crystal & symmetry & theory & remark & energy of mixing from TlBiS2 and KBiS2 in the R-3m structure [meV/atom] \\
\hline
potassium thallium bismuth sulfide KTl$_2$Bi$_3$S$_6$ & C2/m & AM05 & doubtful: it includes the strain energy of another functional's geometry & -2.237 \\